Fe3Ga (Pm-3n); PET-OMat-S (machine-learned potential); ΔEf -0.08 eV atom⁻¹